When PtTi3Si4 (Pm) (+1.6% (001) biaxial strain) is calculated with GGA-PBEsol, the theoretical electronic band gap is 0.0 eV.